Simulation summary

Compound & Symmetry & Case & Theory & Result & expt. \\
\hline
AlBeMgAgTe$_4$ & Pc, No. 7 & carriers: holes & HSE06 with spin-orbit coupling where it matters, averaged at 300 K, over all directions & ⟨m$_h$*⟩ (HSE06) 0.62 m_0 & - \\
Ta$_4$Hf$_2$Lu$_4$SiC$_8$ & P2/m, No. 10 & - & r2SCAN & E$_{form}$ -0.7 eV/atom & - \\
AlLaN$_2$ & Pna2$_1$, No. 33 & - & a fit to the RPA's screening (on r2SCAN's bands) & range-separation parameter of the model dielectric function 1.35 Å⁻¹ & - \\
HgZrSiTe & P4/nmm, No. 129 & - & r2SCAN+rVV10 & G-modulus 26 GPa; elastic modulus 62 GPa & - \\
Th$_2$Ag$_3$NaO$_6$ & C2/m, No. 12 & - & r2SCAN & volume 18 Å^3/atom & - \\
Mn$_4$ZnY$_2$Te$_4$O$_{24}$ & P$\bar{1}$, No. 2 & - & r2SCAN+U & magnetic moment per atom 0.0 μB per atom & - \\
Ru$_3$Ba$_{12}$O$_{17}$ & Immm, No. 71 & - & r2SCAN & magnetic moment per atom 0.0 μB per atom & - \\
Mg$_5$Y (10$\bar{1}$) surface & P2$_1$/m, No. 11 & - & r2SCAN & γ$_{surf}$ 0.8 J/m^2 & - \\
KHTe$_2$O$_6$F$_2$ & P$\bar{1}$, No. 2 & - & r2SCAN+rVV10 & volume 15 Å^3/atom & - \\
SiNF & Pca2$_1$, No. 29 & - & r2SCAN & G-modulus 42 GPa; elastic modulus 99 GPa & - \\
Os$_2$As$_2$TeSe & P2$_1$, No. 4 & - & r2SCAN+rVV10 & crystal density 10.75 g/cm³; atomization energy per atom 5.00 eV/atom & - \\
CsCl-type RuTi (110) surface & - & - & r2SCAN & γ$_{surf}$ 2.8 J/m^2 & - \\
PtPdSe$_2$ & P4$_2$/m, No. 84 & - & r2SCAN+rVV10 & crystal density 9.70 g/cm³; energy relative to competing phases 16 meV atom⁻¹; atomization energy per atom 4.36 eV/atom; DOS(E$_F$) 0.02 per eV per atom & - \\
wurtzite BP & - & H in an interstitial position (H$_{\mathrm{i}}$) & r2SCAN, against HSE06's band edges & donor level below the CBM 0.97 eV; acceptor ionisation energy (E$_A$ − E$_V$) 0.78 eV; deepest defect energy level (above the VBM or below the CBM, whichever is closer) 0.78 eV; ΔE$_{form}$(H_i, q = +1) at the VBM 2.76 eV & - \\
Ni$_{12}$Ge$_{12}$H & Amm2, No. 38 & non-spin-polarized & r2SCAN & volume 13 Å^3/atom & - \\
InBa$_3$N & Pm$\bar{3}$m, No. 221 & - & r2SCAN & incompressibility 31 GPa & - \\
Ag$_2$Y$_7$CaSi$_6$As$_4$ & R3m, No. 160 & - & r2SCAN & magnetic moment per atom 0.0 μB per atom & - \\
SnCd$_2$PbAg$_4$S$_8$ & P$\bar{4}$, No. 81 & neutral Ag-site vacancy (V$_{\mathrm{Ag}}$) & r2SCAN+rVV10 & total magnetic moment change ΔM upon vacancy formation 0.00 μB & - \\
Sn$_3$Ni$_5$Li & Cmcm, No. 63 & - & r2SCAN & E$_{form}$ -0.1 eV/atom & - \\
CuNa$_2$P & Pnma, No. 62 & - & r2SCAN & magnetic moment per atom 0.0 μB per atom & - \\
Rh2PtGe3 & Pnma & - & r2SCAN & E$_{form}$ -0.6 eV/atom & - \\
Ta$_3$YO$_9$ & Pmc2$_1$, No. 26 & - & r2SCAN & magnetic moment per atom 0.0 μB per atom & - \\
GaZnIO$_6$ & P321, No. 150 & - & r2SCAN+rVV10 & volume 11 Å^3/atom & - \\
P$_3$N$_3$F$_6$ & Pnma, No. 62 & - & r2SCAN & crystal density 2.30 g/cm³; energy relative to competing phases 10 meV atom⁻¹; atomization energy per atom 4.41 eV/atom & density 2.237 g/cm³ (cyclic trimer) \\